derived from Berry phases for the Born charges (r²SCAN+U) predicts that triclinic Fe7Ti5O18 [P1, no. 1] has a largest principal Born charge of Ti of 6.44 e.